Ag<sub>4</sub>Sr<sub>3</sub>Ge<sub>2</sub> (#12) was studied in r²SCAN, where its principal component of the electric field gradient at the germanium site equals -4.96 ×10²¹ V/m², its asymmetry parameter η of the Ge EFG tensor equals 0.64, its Ge NQCC (absolute value) equals 23.5 MHz and its highest-frequency Ge NQR line equals 3.79 MHz.
BaAgB9O15 (R3c) was studied in r²SCAN, where its principal component of the electric field gradient at the silver site equals 7.05 ×10²¹ V/m², its asymmetry parameter η of the Ag EFG tensor equals 0.00, its principal component of the electric field gradient at the barium site equals 14.1 ×10²¹ V/m², its asymmetry parameter η of the Ba EFG tensor equals 0.00, its Ba NQCC (absolute value) equals 80.2 MHz and its highest-frequency Ba NQR line equals 40.1 MHz.